When substitutional Sr on the Hf site at the 90° head-to-tail (011) domain wall of orthorhombic Pca2_1 HfO2 (a twin that exchanges b and c, by the operation (a,c,b), charge -2, defect at (0, 0, 0) of the non-polar parent's cell, one defect per 74 Å² of wall) is calculated with r2SCAN on r2SCAN+rVV10 geometries (remark: not checked against measurements; the periodic cell distorts the wall's potential step; the wall slides freely from some places; the wall is held partway through a step, so it depends on the defects' spacing; uncorrected for its images' field, which can attract the wall), the defect binding energy at the domain wall, where positive values favour binding is 0.184 eV.

When the (Na_Sr + Na_Sr) complex in tetragonal strontium titanium oxide (I4/mcm) (charge -1, spin 1/2, about C1 symmetry) is calculated with PBEsol on HSE06 geometries (remark: this charge is never the stable one; some of the distortion may be the host's own), the N↑ − N↓ summed over all Na atoms is 0.00 electrons, the N↑ − N↓ summed over all O atoms is 1.09 electrons, the N↑ − N↓ summed over all Sr atoms is -0.01 electrons and the N↑ − N↓ summed over all Ti atoms is -0.08 electrons.

When S on O's site next to Sn on Si's site in α-quartz SiO2 (P3221) (charge +1, spin 1/2, about C1 symmetry, nucleus: S with 1 Si at 2.17 Å and 1 Sn at 2.45 Å, part of the defect and with the most spin) is calculated with PBEsol on HSE06 geometries (remark: the isotropic part lacks core polarization), the ³³S Fermi contact hyperfine coupling is 16.8 MHz and the b(³³S) [A∥ = a + 2b] is 71.1 MHz.

We ran r2SCAN meta-GGA on an In atom (bonded to 6 O at 2.08 to 2.58 Å) in indium zinc oxide (amorphous, 5 In per 1 Zn) (defect-free, quenched sample 7) (remark: such values missed their lab check, which had only other elements; a learned potential made the glass) and found that its ¹¹⁵In quadrupolar coupling constant C_Q is -252 MHz and its asymmetry parameter of the nuclear quadrupole interaction is 0.77.